{"compound": "AlRb₂HF₄", "space_group": "P4/mmm", "method": "HSE06", "calculated E_gap [eV]": 6.57}